Computed values

RhPdBi4 (P4/mmm, tetragonal); PET-OMat-S (machine-learned potential); Voigt–Reuss–Hill shear modulus: 29.49 GPa; Young's modulus E in the Hill approximation: 79.28 GPa; c11: 121.5 GPa; c12: 77.44 GPa; c13: 57.49 GPa; c33: 136.0 GPa
Cu3Au5In (Imm2, orthorhombic); SOGGA; D(E) averaged from about 0.4 eV below to about 0.4 eV above EF: 0.314 states/eV per atom; ΔH_mix relative to Cu8In (I4/mmm) and Au8In (I4/mmm): -24.38 meV atom⁻¹